Calculated properties

r2SCAN with half a core hole predicts that an O atom (neighbours Ga at 1.90 Å (which has 5 O), In at 2.03 Å (4 O), In at 2.04 Å (5 O)) in amorphous In-Ga oxide (In:Ga = 2:1) (defect-free, quenched sample 1, 1 eV broadening, energy scale calibrated to ZnO's measured peak) (remark: such values missed their lab check; a learned potential made the glass) has an onset energy of the oxygen K-edge NEXAFS spectrum at the 0.25 Mb level of 531.80 eV, an E_centroid (O K-edge XAS, 528–548 eV) of 539.05 eV, an O K-edge XAS peak position (1st of 4 peaks) of 533.4 eV, a position of the 2nd of 4 oxygen K-edge absorption peaks of 538.4 eV, an O K-edge absorption peak energy (3rd of 4 peaks) of 541.0 eV and a position of the 4th of 4 absorption peaks at the O K edge of 546.3 eV.

r2SCAN with a full core hole gives an O atom (neighbours Zn at 1.93 Å (which has 4 O), Zn at 2.07 Å (3 O), In at 2.16 Å (6 O), In at 2.41 Å (6 O); 3.54 Å from the defect) at an O vacancy (charge 0; the missing O was bonded to 1 In and 2 Zn; nearest metals Zn at 1.7 Å, In at 1.8 Å, Zn at 2.4 Å, In at 3.5 Å and In at 3.5 Å) in amorphous indium zinc oxide with an atomic In:Zn ratio of 2:1 (convolved with a 1 eV broadening function, energies calibrated on the observed peak of ZnO) (remark: such values missed their lab check; a learned potential made the glass; includes a lasting rearrangement of the glass) an onset energy of the oxygen K-edge NEXAFS spectrum at the 0.25 Mb level of 531.52 eV, an E_centroid (O K-edge XAS, 528–548 eV) of 538.44 eV, an O K-edge XAS peak position (1st of 4 peaks) of 533.3 eV, a position of the 2nd of 4 oxygen K-edge absorption peaks of 537.4 eV, an O K-edge absorption peak energy (3rd of 4 peaks) of 541.9 eV and a position of the 4th of 4 absorption peaks at the O K edge of 544.2 eV.

LAK with a full core hole on r2SCAN geometries predicts that an O atom (neighbours Ga at 1.87 Å (which has 4 O), Ga at 1.88 Å (4 O), Zn at 1.91 Å (4 O)) in amorphous InGaZnO4 of low density (4.75 g/cm³) (defect-free, quenched sample 5, 1 eV broadening, energy scale calibrated to ZnO's measured peak) (remark: such values missed their lab check; a learned potential made the glass) has an onset energy of the oxygen K-edge NEXAFS spectrum at the 0.25 Mb level of 532.60 eV, an E_centroid (O K-edge XAS, 528–548 eV) of 538.63 eV, an O K-edge XAS peak position (1st of 2 peaks) of 535.1 eV and a position of the 2nd of 2 oxygen K-edge absorption peaks of 537.7 eV.

r2SCAN with a full core hole predicts that an O atom (neighbours Ga at 1.82 Å (which has 4 O), Zn at 1.91 Å (4 O), In at 2.13 Å (6 O)) in amorphous In-Ga-Zn oxide (In:Ga:Zn = 3:1:2) (defect-free, quenched sample 7, 1 eV broadening, energy scale calibrated to ZnO's measured peak) (remark: such values missed their lab check; a learned potential made the glass) has an onset energy of the oxygen K-edge NEXAFS spectrum at the 0.25 Mb level of 532.18 eV, an E_centroid (O K-edge XAS, 528–548 eV) of 538.42 eV, an O K-edge XAS peak position (1st of 2 peaks) of 534.5 eV and a position of the 2nd of 2 oxygen K-edge absorption peaks of 536.8 eV.

LAK with a full core hole on r2SCAN geometries gives an O atom (neighbours Ga at 1.82 Å (which has 4 O), In at 2.11 Å (5 O), In at 2.18 Å (5 O); 3.09 Å from the defect) at an O vacancy (charge 0; the missing O was bonded to 2 In and 1 Ga; nearest metals Zn at 1.5 Å, Ga at 1.8 Å, In at 2.2 Å, In at 2.4 Å and In at 3.7 Å) in a-InGaZnO (In:Ga:Zn = 1:2:1) (convolved with a 1 eV broadening function, energies calibrated on the observed peak of ZnO) (remark: such values missed their lab check; a learned potential made the glass) an onset energy of the oxygen K-edge NEXAFS spectrum at the 0.25 Mb level of 531.86 eV, an E_centroid (O K-edge XAS, 528–548 eV) of 538.06 eV, an O K-edge XAS peak position (1st of 2 peaks) of 533.1 eV and a position of the 2nd of 2 oxygen K-edge absorption peaks of 536.2 eV.

LAK with a full core hole on r2SCAN geometries predicts that an O atom (neighbours Zn at 2.03 Å (which has 5 O), In at 2.20 Å (5 O), In at 2.23 Å (5 O), In at 2.32 Å (6 O)) in amorphous In-Zn oxide (In:Zn = 5:1) (defect-free, quenched sample 4, 1 eV broadening, energy scale calibrated to ZnO's measured peak) (remark: such values missed their lab check; a learned potential made the glass) has an onset energy of the oxygen K-edge NEXAFS spectrum at the 0.25 Mb level of 531.07 eV, an E_centroid (O K-edge XAS, 528–548 eV) of 538.04 eV, an O K-edge XAS peak position (1st of 4 peaks) of 532.8 eV, a position of the 2nd of 4 oxygen K-edge absorption peaks of 535.9 eV, an O K-edge absorption peak energy (3rd of 4 peaks) of 538.5 eV and a position of the 4th of 4 absorption peaks at the O K edge of 542.6 eV.

r2SCAN with a full core hole gives an O atom (neighbours Ga at 1.83 Å (which has 4 O), Ga at 1.87 Å (4 O), Ga at 1.99 Å (5 O)) in amorphous gallium zinc oxide with an atomic Ga:Zn ratio of 5:1 (defect-free, melt-quenched sample 4, broadened by 1 eV, energy scale aligned to the experimental peak of ZnO) (remark: such values missed their lab check; a learned potential made the glass) an onset energy of the oxygen K-edge NEXAFS spectrum at the 0.25 Mb level of 532.62 eV, an E_centroid (O K-edge XAS, 528–548 eV) of 538.93 eV, an O K-edge XAS peak position (1st of 4 peaks) of 534.4 eV, a position of the 2nd of 4 oxygen K-edge absorption peaks of 536.1 eV, an O K-edge absorption peak energy (3rd of 4 peaks) of 540.4 eV and a position of the 4th of 4 absorption peaks at the O K edge of 544.3 eV.

r2SCAN with a full core hole gives an O atom (neighbours In at 2.09 Å (which has 6 O), In at 2.12 Å (6 O), In at 2.15 Å (6 O)) in amorphous In-Ga-Zn oxide (In:Ga:Zn = 3:1:1) (defect-free, quenched sample 5, 1 eV broadening, energy scale calibrated to ZnO's measured peak) (remark: such values missed their lab check; a learned potential made the glass) an onset energy of the oxygen K-edge NEXAFS spectrum at the 0.25 Mb level of 531.34 eV, an E_centroid (O K-edge XAS, 528–548 eV) of 538.24 eV, an O K-edge XAS peak position (1st of 2 peaks) of 533.0 eV and a position of the 2nd of 2 oxygen K-edge absorption peaks of 538.7 eV.